short-circuited metal-insulator-metal stack (metal: Mo(110), insulator: wurtzite AlN(0001)), 6 cation planes thick, bcc Mo strained to fit the film, abrupt single-domain model by TASK on r2SCAN+rVV10 geometries (remark: the same calculation in HSE06 missed its lab check; the film is so thin that its interfaces distort its middle) => electron injection barrier at the electrode from which the polarization points away 3.03 eV, electron barrier height for polarization directed toward the interface 3.70 eV, hole barrier Φh at the interface with negative bound polarization charge 3.01 eV, hole Schottky barrier height with polarization pointing toward the interface 2.33 eV
shorted metal-ferroelectric-metal structure of Pca2_1 ZrO2(001) with Ir(111) as top and bottom electrodes, 8 cation planes thick, fcc Ir strained to fit the film, abrupt single-domain model, polarization counted from cubic fluorite by TASK on r2SCAN+rVV10 geometries (remark: the same calculation in HSE06 missed its lab check; the electrode is strained by up to 6.2%) => electron injection barrier at the electrode from which the polarization points away 3.02 eV, electron barrier height for polarization directed toward the interface 2.72 eV, hole barrier Φh at the interface with negative bound polarization charge 2.11 eV, hole Schottky barrier height with polarization pointing toward the interface 2.41 eV
a shorted capacitor of tetragonal (P4mm) BaTiO3 (001) between RuO2-ended SrRuO3(001) electrodes, 17 cation planes thick, ending in BaO, at -3% biaxial strain, cubic perovskite SrRuO3 strained to fit the film, abrupt single-domain model by LDA on r2SCAN+rVV10 geometries (remark: the same calculation in HSE06 missed its lab check; sensitive to the k-mesh; sensitive to spin; carriers spilled into the film in r2SCAN+rVV10, so barriers and fields reflect a pinned band edge, not the interface) => electron injection barrier at the electrode from which the polarization points away 0.91 eV, electron barrier height for polarization directed toward the interface -0.31 eV, hole barrier Φh at the interface with negative bound polarization charge 0.90 eV, hole Schottky barrier height with polarization pointing toward the interface 2.12 eV
tetragonal BaTiO3(001) thin film (space group P4mm) with iridium (001) top and bottom electrodes shorted together, 17 cation planes thick, ending in TiO2, fcc Ir strained to fit the film, abrupt single-domain model by TASK on r2SCAN+rVV10 geometries (remark: the same calculation in HSE06 missed its lab check; carriers spilled into the film in r2SCAN+rVV10, so barriers and fields reflect a pinned band edge, not the interface) => electron injection barrier at the electrode from which the polarization points away 0.47 eV, electron barrier height for polarization directed toward the interface -0.35 eV, hole barrier Φh at the interface with negative bound polarization charge 2.13 eV, hole Schottky barrier height with polarization pointing toward the interface 2.95 eV
tetragonal BaTiO3(001) thin film (space group P4mm) with platinum (001) top and bottom electrodes shorted together, 25 cation planes thick, ending in TiO2, fcc Pt strained to fit the film, abrupt single-domain model by PBEsol with a finer k-mesh on r2SCAN+rVV10 geometries (remark: the same calculation in HSE06 missed its lab check; carriers spilled into the film in r2SCAN+rVV10, so barriers and fields reflect a pinned band edge, not the interface) => electron injection barrier at the electrode from which the polarization points away 0.28 eV, electron barrier height for polarization directed toward the interface -0.16 eV, hole barrier Φh at the interface with negative bound polarization charge 1.54 eV, hole Schottky barrier height with polarization pointing toward the interface 1.97 eV
tetragonal PbTiO3(001) thin film (space group P4mm) with platinum (001) top and bottom electrodes shorted together, 17 cation planes thick, ending in TiO2, at -2% biaxial strain, fcc Pt strained to fit the film, abrupt single-domain model by HSE06 band edges on the r2SCAN+rVV10 line-up (remark: this method missed its lab check) => electron injection barrier at the electrode from which the polarization points away 1.74 eV, electron barrier height for polarization directed toward the interface 1.96 eV, hole barrier Φh at the interface with negative bound polarization charge 1.28 eV, hole Schottky barrier height with polarization pointing toward the interface 1.06 eV
short-circuited metal-insulator-metal stack (metal: Al(111), insulator: wurtzite Al0.67Sc0.33N(0001)), 8 cation planes thick, ordered alloy with zigzag chains of the rarer cation, fcc Al strained to fit the film, abrupt single-domain model, with 1/3 N removed for each outermost cation at its top interface, polarized toward the top interface by PBEsol on r2SCAN+rVV10 geometries (remark: the same calculation in HSE06 missed its lab check; an electrode reconstructed) => electron injection barrier at the electrode from which the polarization points away 0.64 eV, electron barrier height for polarization directed toward the interface 0.31 eV, hole barrier Φh at the interface with negative bound polarization charge 2.10 eV, hole Schottky barrier height with polarization pointing toward the interface 2.43 eV
a shorted capacitor of polar (Pca21) Hf0.5Zr0.5O2 (001) between W(110) electrodes, 8 cation planes thick, ordered alloy, bcc W strained to fit the film, abrupt single-domain model, polarization counted from cubic fluorite, with W in place of all the outermost cations and 1 O added for each outermost cation at its top interface, polarized away from the top interface by PBEsol on r2SCAN+rVV10 geometries (remark: the same calculation in HSE06 missed its lab check; the film became distorted at an interface) => electron injection barrier at the electrode from which the polarization points away 1.98 eV, electron barrier height for polarization directed toward the interface 1.72 eV, hole barrier Φh at the interface with negative bound polarization charge 2.10 eV, hole Schottky barrier height with polarization pointing toward the interface 2.36 eV
(0001) slab of Al0.67Sc0.33N in the wurtzite structure between the SrO faces of shorted SrNbO3(001) electrodes, 8 cation planes thick, ordered alloy with zigzag chains of the rarer cation, cubic perovskite SrNbO3 strained to fit the film, abrupt single-domain model by TASK on r2SCAN+rVV10 geometries (remark: the same calculation in HSE06 missed its lab check; an electrode reconstructed; carriers spilled into the film in r2SCAN+rVV10, so barriers and fields reflect a pinned band edge, not the interface) => electron injection barrier at the electrode from which the polarization points away 1.76 eV, electron barrier height for polarization directed toward the interface -0.96 eV, hole barrier Φh at the interface with negative bound polarization charge 1.30 eV, hole Schottky barrier height with polarization pointing toward the interface 4.01 eV
shorted metal-ferroelectric-metal structure of Pca2_1 Hf0.5Zr0.5O2(001) with Pd(111) as top and bottom electrodes, 8 cation planes thick, ordered alloy, fcc Pd strained to fit the film, abrupt single-domain model, polarization counted from cubic fluorite by PBEsol with a finer k-mesh on r2SCAN+rVV10 geometries (remark: the same calculation in HSE06 missed its lab check; the electrode is strained by up to 5.4%) => electron injection barrier at the electrode from which the polarization points away 2.18 eV, electron barrier height for polarization directed toward the interface 2.49 eV, hole barrier Φh at the interface with negative bound polarization charge 1.86 eV, hole Schottky barrier height with polarization pointing toward the interface 1.55 eV
short-circuited metal-insulator-metal stack (metal: Pt(111), insulator: wurtzite Al0.67Sc0.33N(0001)), 16 cation planes thick, ordered alloy with zigzag chains of the rarer cation, fcc Pt strained to fit the film, abrupt single-domain model by PBEsol with a finer k-mesh on r2SCAN+rVV10 geometries (remark: the same calculation in HSE06 missed its lab check) => electron injection barrier at the electrode from which the polarization points away 1.53 eV, electron barrier height for polarization directed toward the interface 1.84 eV, hole barrier Φh at the interface with negative bound polarization charge 1.29 eV, hole Schottky barrier height with polarization pointing toward the interface 0.99 eV
shorted metal-ferroelectric-metal structure of Pca2_1 Hf0.5Zr0.5O2(111) with Ru(0001) as top and bottom electrodes, 6 cation planes thick, ordered alloy, hcp Ru strained to fit the film, abrupt single-domain model, polarization counted from cubic fluorite, with 1/2 H added for each outermost cation at its top interface, polarized away from the top interface by r2SCAN+rVV10 (remark: the same calculation in HSE06 missed its lab check) => electron injection barrier at the electrode from which the polarization points away 1.89 eV, electron barrier height for polarization directed toward the interface 2.03 eV, hole barrier Φh at the interface with negative bound polarization charge 2.68 eV, hole Schottky barrier height with polarization pointing toward the interface 2.55 eV
shorted metal-ferroelectric-metal structure of Pca2_1 Hf0.5Zr0.5O2(001) with Mo(110) as top and bottom electrodes, 8 cation planes thick, ordered alloy, bcc Mo strained to fit the film, abrupt single-domain model, polarization counted from cubic fluorite, with 1/2 O added for each outermost cation at its top interface, polarized away from the top interface by RPBE on r2SCAN+rVV10 geometries (remark: the same calculation in HSE06 missed its lab check) => electron injection barrier at the electrode from which the polarization points away 1.24 eV, electron barrier height for polarization directed toward the interface 1.22 eV, hole barrier Φh at the interface with negative bound polarization charge 2.91 eV, hole Schottky barrier height with polarization pointing toward the interface 2.93 eV
short-circuited TiN(111)/Al0.67Sc0.33N(0001)/TiN(111) capacitor with a wurtzite film and Ti-terminated electrodes, 8 cation planes thick, ordered alloy with zigzag chains of the rarer cation, rock-salt TiN strained to fit the film, single domain, with 1/3 N added for each outermost cation at its top interface, polarized away from the top interface by PBEsol with a finer k-mesh on r2SCAN+rVV10 geometries (remark: the same calculation in HSE06 missed its lab check; the electrode is strained by up to 5.6%; an interface reacted; carriers spilled into the film in r2SCAN+rVV10, so barriers and fields reflect a pinned band edge, not the interface) => electron injection barrier at the electrode from which the polarization points away -0.43 eV, electron barrier height for polarization directed toward the interface 1.57 eV, hole barrier Φh at the interface with negative bound polarization charge 3.40 eV, hole Schottky barrier height with polarization pointing toward the interface 1.40 eV
shorted metal-ferroelectric-metal structure of Pca2_1 ZrO2(001) with V(110) as top and bottom electrodes, 8 cation planes thick, bcc V strained to fit the film, abrupt single-domain model, polarization counted from cubic fluorite by r2SCAN+rVV10 (remark: the same calculation in HSE06 missed its lab check; a band edge is near the Fermi level in r2SCAN+rVV10, so carriers may spill into the film) => electron injection barrier at the electrode from which the polarization points away 0.90 eV, electron barrier height for polarization directed toward the interface 0.25 eV, hole barrier Φh at the interface with negative bound polarization charge 3.52 eV, hole Schottky barrier height with polarization pointing toward the interface 4.17 eV
tetragonal PbTiO3(001) thin film (space group P4mm) with aluminum (001) top and bottom electrodes shorted together, 17 cation planes thick, ending in PbO, fcc Al strained to fit the film, abrupt single-domain model by r2SCAN+rVV10 (remark: the same calculation in HSE06 missed its lab check; sensitive to the k-mesh; a band edge is near the Fermi level in r2SCAN+rVV10, so carriers may spill into the film) => electron injection barrier at the electrode from which the polarization points away 0.53 eV, electron barrier height for polarization directed toward the interface 0.14 eV, hole barrier Φh at the interface with negative bound polarization charge 1.50 eV, hole Schottky barrier height with polarization pointing toward the interface 1.90 eV
wurtzite Al0.67Sc0.33N(0001) sandwiched between short-circuited Re(0001) electrodes, 8 cation planes thick, ordered alloy with zigzag chains of the rarer cation, hcp Re strained to fit the film, abrupt single-domain model by TASK on r2SCAN+rVV10 geometries (remark: the same calculation in HSE06 missed its lab check) => electron injection barrier at the electrode from which the polarization points away 1.58 eV, electron barrier height for polarization directed toward the interface 1.66 eV, hole barrier Φh at the interface with negative bound polarization charge 2.39 eV, hole Schottky barrier height with polarization pointing toward the interface 2.31 eV
a shorted capacitor of wurtzite AlN (0001) between Zr-ended ZrB2(0001) electrodes, 8 cation planes thick, AlB2-type ZrB2 strained to fit the film, abrupt single-domain model by TASK on r2SCAN+rVV10 geometries (remark: the same calculation in HSE06 missed its lab check) => electron injection barrier at the electrode from which the polarization points away 1.35 eV, electron barrier height for polarization directed toward the interface 3.62 eV, hole barrier Φh at the interface with negative bound polarization charge 4.72 eV, hole Schottky barrier height with polarization pointing toward the interface 2.45 eV
short-circuited TaC(111)/Al0.75Sc0.25N(0001)/TaC(111) capacitor with a wurtzite film and Ta-terminated electrodes, 8 cation planes thick, ordered alloy with zigzag chains of the rarer cation, rock-salt TaC strained to fit the film, abrupt single-domain model by r2SCAN+rVV10 (remark: the same calculation in HSE06 missed its lab check) => electron injection barrier at the electrode from which the polarization points away 1.65 eV, electron barrier height for polarization directed toward the interface 0.73 eV, hole barrier Φh at the interface with negative bound polarization charge 2.33 eV, hole Schottky barrier height with polarization pointing toward the interface 3.25 eV
ferroelectric Pca2_1 Hf0.5Zr0.5O2(001) film sandwiched between Ti-terminated TiN(111) electrodes under short-circuit conditions, 8 cation planes thick, ordered alloy, rock-salt TiN strained to fit the film, abrupt single-domain model, polarization counted from cubic fluorite, with Ti in place of all the outermost cations at its top interface, polarized away from the top interface by HSE06 band edges on the r2SCAN+rVV10 line-up (remark: this method missed its lab check; the film became distorted at an interface) => electron injection barrier at the electrode from which the polarization points away 1.70 eV, electron barrier height for polarization directed toward the interface 0.91 eV, hole barrier Φh at the interface with negative bound polarization charge 4.03 eV, hole Schottky barrier height with polarization pointing toward the interface 4.83 eV
wurtzite AlN(0001) sandwiched between short-circuited Ti(0001) electrodes, 8 cation planes thick, hcp Ti strained to fit the film, single domain by PBEsol in Quantum ESPRESSO on r2SCAN+rVV10 geometries (remark: the same calculation in HSE06 missed its lab check; the electrode is strained by up to 5.9%; an interface reacted) => electron injection barrier at the electrode from which the polarization points away 1.69 eV, electron barrier height for polarization directed toward the interface 2.67 eV, hole barrier Φh at the interface with negative bound polarization charge 2.55 eV, hole Schottky barrier height with polarization pointing toward the interface 1.56 eV
a shorted capacitor of tetragonal (P4mm) PbZr0.5Ti0.5O3 (001) between NiO2-ended LaNiO3(001) electrodes, 17 cation planes thick, ending in PbO, ordered alloy, cubic perovskite LaNiO3 strained to fit the film, abrupt single-domain model by LDA on r2SCAN+rVV10 geometries (remark: the same calculation in HSE06 missed its lab check; the electrode is strained by up to 5.1%; sensitive to spin; carriers spilled into the film in r2SCAN+rVV10, so barriers and fields reflect a pinned band edge, not the interface) => electron injection barrier at the electrode from which the polarization points away 2.54 eV, electron barrier height for polarization directed toward the interface 1.51 eV, hole barrier Φh at the interface with negative bound polarization charge -0.19 eV, hole Schottky barrier height with polarization pointing toward the interface 0.84 eV
metal-ferroelectric-metal stack of (001)-oriented Pca2_1 HfO2 and Si-terminated WSi2(001) at zero bias, 8 cation planes thick, tetragonal WSi2 strained to fit the film, abrupt single-domain model, polarization counted from cubic fluorite by HSE06 band edges on the r2SCAN+rVV10 line-up (remark: this method missed its lab check) => electron injection barrier at the electrode from which the polarization points away 2.33 eV, electron barrier height for polarization directed toward the interface 2.99 eV, hole barrier Φh at the interface with negative bound polarization charge 3.87 eV, hole Schottky barrier height with polarization pointing toward the interface 3.21 eV
short-circuited SrRuO3/PbTiO3/SrRuO3 (001) capacitor with a tetragonal P4mm film and RuO2-terminated electrodes, 13 cation planes thick, ending in PbO, cubic perovskite SrRuO3 strained to fit the film, abrupt single-domain model by LDA on r2SCAN+rVV10 geometries (remark: the same calculation in HSE06 missed its lab check; a band edge is near the Fermi level in r2SCAN+rVV10, so carriers may spill into the film) => electron injection barrier at the electrode from which the polarization points away 0.87 eV, electron barrier height for polarization directed toward the interface -0.08 eV, hole barrier Φh at the interface with negative bound polarization charge 0.68 eV, hole Schottky barrier height with polarization pointing toward the interface 1.64 eV